{"compound": "a-SiO₂ with 4.1 OH/nm²", "system": "reaction OH* + EtSH → SEt* + H2O (surface group's replacement), 1.45 nm² surface cell", "method": "ωB97M-V//r²SCAN+rVV10", "remark": "not checked against measurements; one patch of a glass that a learned potential made", "reactant adsorption energy (negative if bound) [eV]": -0.74, "energy of reaction between isolated reactants and isolated products [eV]": 0.68, "E_rxn at the most stable site found (separated products vs. separated reactants) [eV]": 0.37, "energy of reaction from isolated reactants to adsorbed products, before any product desorbs [eV]": 0.28, "E_des of the gaseous product [eV]": 0.40}
{"compound": "isolated neutral Cu–Pt atom pair", "system": "lowest state identified, atoms colliding head-on, vs. initial relative kinetic energy", "method": "scalar-relativistic PBE0", "remark": "not checked against measurements", "minimum approach distance at an energy of 300 eV [Å]": 0.876, "minimum approach distance at an energy of 1000 eV [Å]": 0.658, "minimum approach distance at an energy of 3000 eV [Å]": 0.4848}
{"compound": "freestanding Hf₀.₅Zr₀.₅O₂ membrane with (111) faces and 5 cation layers, derived from the polar oIII polymorph (Pca2_1)", "system": "polar axis along c, alternating Hf and Zr planes, 2 OH⁻ adsorbed on the positive surface and 2 H⁺ on the negative surface per 45 Å² cell", "method": "PBEsol on r²SCAN+rVV10 geometries", "remark": "not checked against measurements; includes the effect of the field from its faces' net charge; it may have no barrier to the lower form; only metastable", "surface excess energy per unit area relative to the parent crystal and gaseous H₂O at 0 K, averaged over both sides [J/m2]": 0.750, "energy measured from the monoclinic (P21/c) bulk and a reservoir of free H₂O at 0 K [meV per cation]": 267.7, "H₂O uptake energy of the bare film, normalised to the number of charge pairs placed on its faces (negative if favourable) [eV]": -1.700}
{"compound": "monoclinic HfO₂(1̄11) hydroxylated to 2.3 bridged and 2.3 terminal OH groups/nm²", "system": "surface Hf atom (bonded to 6 O, and to N of the adsorbate; 1.8 Å below the adsorbate-free surface's top heavy atom; one of 2 alike) beside reacted Sn(NMe2)4 (turned into C8H25N4Sn (with H from the slab, on Hf and O)), surface coverage 0.76 nm⁻²", "method": "HSE06 ΔSCF on r²SCAN+rVV10 geometries", "remark": "its lab check passed, but had no case like this; other products may be lower; less sure for a transition metal in a compound", "hafnium 4f7/2 core-electron binding energy shift (ΔCEBE) from the same level in the substrate [eV]": 0.18}